Calculated properties

gas-phase dissociative ionization e⁻ + BaMe → Ba⁺ + CH3 + 2 e⁻ | r²SCAN-D4//ωB97X-D3(BJ) (remark: not checked against measurements) | thermochemical reaction threshold ΔE(0 K): 6.96 eV
gas-phase dissociative electron attachment e⁻ + RhMe(CO)2 → Rh(CO)2 + CH3⁻ | ωB97M-V//ωB97X-D3(BJ) (remark: not checked against measurements) | thermochemical reaction threshold ΔE(0 K): 2.23 eV
process GeBr$_{4}$(g) + e⁻ → GeBr$_{3}$(g) + Br⁺(g) + 2e⁻ | CCSD(T)//ωB97X-D3(BJ) (remark: not checked against measurements) | thermochemical reaction threshold ΔE(0 K): 14.76 eV
gas-phase dissociative electron attachment e⁻ + Mo(EtCp)2H → Mo(EtCp)H + EtCp⁻ | B2GP-PLYP-D3(BJ)//ωB97X-D3(BJ) (remark: not checked against measurements; a ground state's spin is unsure) | thermochemical reaction threshold ΔE(0 K): 3.56 eV
AlH$_{2}$ + I⁻ channel of DEA to gaseous AlH$_{2}$I | PBE0-D3(BJ)//ωB97X-D3(BJ) (remark: not checked against measurements) | thermochemical reaction threshold ΔE(0 K): 0.59 eV
dissociative electron capture by CF$_{3}$OO in the gas phase giving CF$_{3}$ + O$_{2}$⁻, parent molecule: trifluoromethylperoxyl radical | CCSD(T)//ωB97X-D3(BJ) (remark: not checked against measurements) | thermochemical reaction threshold ΔE(0 K): 1.28 eV
gas-phase dissociative ionization e⁻ + InEt2(hmds) → InEt(hmds)⁺ + C2H5 + 2 e⁻, hmds: bis(trimethylsilyl)amido | ωB97M-V//ωB97X-D3(BJ) (remark: not checked against measurements) | thermochemical reaction threshold ΔE(0 K): 8.12 eV
the gas-phase dissociative electron attachment e⁻ + GaHFCl → GaHF⁻ + Cl | B2GP-PLYP-D3(BJ)//ωB97X-D3(BJ) (remark: not checked against measurements) | thermochemical reaction threshold ΔE(0 K): 2.68 eV
gas-phase dissociative ionization e⁻ + Ru(allyl)I(CO)2 → Ru(allyl)(CO)2 + I⁺ + 2 e⁻ | B2GP-PLYP-D3(BJ)//ωB97X-D3(BJ) (remark: not checked against measurements; includes a large, rough spin-orbit shift) | thermochemical reaction threshold ΔE(0 K): 12.56 eV
the gas-phase dissociative electron attachment e⁻ + AsPhCl2 → AsPhCl + Cl⁻ | B2GP-PLYP-D3(BJ)//ωB97X-D3(BJ) (remark: not checked against measurements) | thermochemical reaction threshold ΔE(0 K): -0.30 eV
gas-phase dissociative electron attachment e⁻ + Hf(MeCp)2Me → Hf(MeCp)2 + CH3⁻ | ωB97M-V//ωB97X-D3(BJ) (remark: not checked against measurements; a ground state's spin is unsure) | thermochemical reaction threshold ΔE(0 K): 3.32 eV
process SeBr$_{3}$(g) + e⁻ → SeBr$_{2}$(g) + Br⁺(g) + 2e⁻ | CCSD(T)//ωB97X-D3(BJ) (remark: not checked against measurements) | thermochemical reaction threshold ΔE(0 K): 12.25 eV
the gas-phase dissociative ionization e⁻ + Ir(CO)3(NO) → Ir(CO)2(NO)⁺ + CO + 2 e⁻ | PBE0-D3(BJ)//ωB97X-D3(BJ) (remark: not checked against measurements) | thermochemical reaction threshold ΔE(0 K): 10.05 eV
gas-phase dissociative ionization e⁻ + GaMe2(NEtMe) → GaMe2⁺ + NEtMe + 2 e⁻ | B2GP-PLYP-D3(BJ)//ωB97X-D3(BJ) (remark: not checked against measurements) | thermochemical reaction threshold ΔE(0 K): 9.33 eV
electron-induced dipolar dissociation of gaseous CH3CHFCH3 into H⁻ and rearranged CH3CHFCH2⁺, parent molecule: 2-fluoropropane | B2GP-PLYP-D3(BJ)//ωB97X-D3(BJ) (remark: not checked against measurements) | thermochemical reaction threshold ΔE(0 K): 10.62 eV
reaction Ta(SH)$_{4}$(g) + e⁻ → Ta(SH)$_{3}$(g) + SH⁺(g) + 2e⁻ | r²SCAN-D4//ωB97X-D3(BJ) (remark: not checked against measurements; a ground state's spin is unsure) | thermochemical reaction threshold ΔE(0 K): 14.20 eV